Crystal; Symmetry; Case; Theory; Remark; Maximum spin magnetic moment on a single atom [μ_B]
NaCoNi2O6; C2/m; (010) surface, 12.5 Å film; r2SCAN; -; 0.814
Mg2Cr2O7; C2/m; (110) face, slab thickness = 9.9 Å; r2SCAN; -; 1.483
DyRuAsO; P4/nmm; (100) face, slab thickness = 4.0 Å; r2SCAN; doubtful: the result may have an error that comes from the set-up or the analysis; 4.809
akimotoite (magnesium metasilicate); -; W substituting for Mg (WMg), 1 out of 14; PBEsol; doubtful: two programs disagree under PBEsol; 1.036
Bi2InFeO6; R3; -; BLYP; -; 3.707
CuO2Br; R-3m; (11-20) face, slab thickness = 6.3 Å; HISS; -; 0.815
RbFeO6I; P312; (11-20) face, slab thickness = 7.5 Å; r2SCAN+rVV10; -; 4.005
K2MnHgCl6; P-1; (110) surface, 10.8 Å film; r2SCAN; not the ground state; 4.478
Ca2MnI6; P-31m; -; SOGGA; -; 4.373
orthorhombic CuGeO3; Pmma; -; r2SCAN+D3(BJ); not the ground state; 0.694
Fe3Co2Pt; P-3m1; (10-10) face, slab thickness = 10.5 Å; HSE06; doubtful: the result may have an error that comes from the set-up or the analysis; 3.443
CaTiF6; R-3; Ta substituting for Ti, 1 in 4; r2SCAN; -; 0.270